rhombohedral YCl (R-3m), atomically thin sheet, N = 3 layers / r2SCAN+D3(BJ) / work function: 4.65 eV
Ta3B2, (100)-oriented film, approx. thickness 9 Å, V instead of the outermost Ta / PBEsol / work function: 4.31 eV
orthorhombic AgIrSi2(100) surface (Pmn2_1), film 7.1 angstroms in thickness / PBEsol / work function: 4.68 eV
TaRu (R-3m), (11-20) surface, 8.7 Å film / PBE / work function: 4.00 eV
CeTe (Pm-3m), (110) surface, 10.6 Å film / LDA / work function: 3.10 eV
hexagonal ZrHf(11-20) surface (P-6m2), film 7.9 angstroms in thickness / PBE / work function: 2.58 eV
NbCoPb (F-43m), (110) surface, 6.3 Å film / PBEsol / work function: 4.33 eV
B2 CdAg(110) surface, film 4.7 angstroms in thickness / r2SCAN / work function: 4.09 eV
SnSTe (P3m1), sheet, 3 layers / rev-vdW-DF2 (remark: doubtful) / work function: 5.06 eV
TaMo (Cmmm), (010) surface, 14.0 Å film / PBE / work function: 4.64 eV
GeSb2Te4 (R-3m), (10-11) surface, 11.0 Å film / PW91 / work function: 4.28 eV
alpha-B(0001) surface, film 8.3 angstroms in thickness / TPSS / work function: 4.84 eV [observed: B (phase not stated): work function 4.5 eV (photoelectric)]
SrPd2P2 (I4/mmm), (100) surface, 6.3 Å film / LDA / work function: 4.01 eV
monoclinic IrTiSi2(001) surface (P2_1/m), film 18.1 angstroms in thickness / LDA / work function: 4.96 eV
trigonal TiSTe (P3m1), atomically thin sheet, N = 3 layers / r2SCAN / work function: 5.18 eV
orthorhombic GaIn2Te3(100) surface (Immm), film 4.3 angstroms in thickness / LDA / work function: 4.85 eV
In, (001)-oriented film, ~14 Å thick / PBEsol / work function: 3.94 eV
hexagonal In3Cd(0001) surface (P6_3/mmc), film 13.5 angstroms in thickness / PBEsol / work function: 3.90 eV
tetragonal Cr2Nb2CN(110) surface (P4mm), film 4.3 angstroms in thickness / PBEsol / work function: 4.05 eV
trigonal ZrTe2 (P-3m1), atomically thin sheet, N = 4 layers / PBE+D3(BJ) / work function: 4.88 eV
tetragonal ZrHfCN(110) surface (P4/mmm), film 9.2 angstroms in thickness / PBE / work function: 2.74 eV
B20 CoSi (P213), (001) surface, 8.8 Å film / LDA / work function: 4.73 eV [observed: CoSi (P213): work function 4.87 eV (polycrystal)]
MnP-type PdSi(100) surface (Pnma), film 11.1 angstroms in thickness / PBEsol / work function: 4.92 eV
rhombohedral PtFeSi4(11-20) surface (R-3m), film 7.6 angstroms in thickness / LDA (remark: doubtful) / work function: 5.04 eV